First-principles data

[DD-PBE0 on HSE06 geometries] monoclinic ZrO2, complex of C on the O site and Ti on the Zr site (C(O)–Ti(Zr)), charge +1, spin 1/2, on the O site with 3 Zr at a mean 2.09 Å, about C1 symmetry, nucleus: Zr with 7 O at 2.03 to 2.38 Å, 3.16 Å from the atom with the most spin (remark: not checked against measurements; this charge is never the stable one): quadrupole coupling eQVzz/h of ⁹¹Zr = -42.4 MHz